First-principles data

Compound & System & Theory & Remark & Calculated bandgap (at the transition state) [eV] \\
\hline
Be-Sn co-doped wurtzite AlN with 4.17% Be and 4.17% Sn on the cation sites & stress-free, one quasi-random Al44Be2Sn2N48 cell, lowest unconstrained path found for polarization reversal in 48 formula units & HSE06 on r2SCAN+rVV10 geometries & - & 4.5 \\
La-doped ferroelectric orthorhombic HfO$_{2}$ (Pca2_1) with 12.5% of the cations substituted, the dopants clustered on neighboring sites and charge-compensating vacancies on 3.12% of the O sites & stress-free, Hf28La4O62 cell, lowest unconstrained path found for polarization reversal in 32 formula units & HSE06 on r2SCAN+rVV10 geometries & the polar phase is strongly distorted & 5.7 \\